ZrSi2 [Cmcm], Mn migration by the vacancy mechanism, on Zr's site, paired with a vacancy of Zr, axes c < a < b / PBEsol on r²SCAN geometries (remark: the same calculation in r2SCAN missed its lab check) / diffusion activation energy at constant vacancy concentration 3.84 eV
TiTaN2 [I41/amd], Sn migration by the vacancy mechanism, an ordered alloy, on N's site, paired with a vacancy of N / RPBE on r²SCAN geometries (remark: the same calculation in r2SCAN missed its lab check) / diffusion activation energy at constant vacancy concentration 1.47 eV
PtAl2 [Fm-3m], vacancy-mediated migration of Zn, on the Al sublattice, in a pair with one Al vacancy / RPBE on r²SCAN geometries (remark: the same calculation in r2SCAN missed its lab check) / diffusion activation energy at constant vacancy concentration 0.86 eV
VN [P-6m2], vacancy-mediated migration of Pd, substituting for V, as a complex with a vacant V site / r2SCAN meta-GGA (remark: this method missed its lab check; a structure wasn't relaxed in its final electronic state) / diffusion activation energy at constant vacancy concentration 2.28 eV
Nb2N [P-31m], Cd migration by the vacancy mechanism, on Nb's site, paired with a vacancy of Nb / r2SCAN meta-GGA (remark: this method missed its lab check) / diffusion activation energy at constant vacancy concentration 3.06 eV
WC [P-6m2], Zn migration by the vacancy mechanism, on C's site, paired with a vacancy of C / r2SCAN meta-GGA (remark: this method missed its lab check) / diffusion activation energy at constant vacancy concentration 2.69 eV
Ni3Si [Pm-3m], vacancy-mediated migration of Pt, on the Ni sublattice, in a pair with one Ni vacancy / PBEsol on r²SCAN geometries (remark: the same calculation in r2SCAN missed its lab check; an upper bound) / diffusion activation energy at constant vacancy concentration 1.06 eV
Ni2Al3 [P-3m1], La migration by the vacancy mechanism, on Ni's site, paired with a vacancy of Ni / optB86b-vdW on r²SCAN geometries (remark: the same calculation in r2SCAN missed its lab check; an upper bound) / diffusion activation energy at constant vacancy concentration 1.87 eV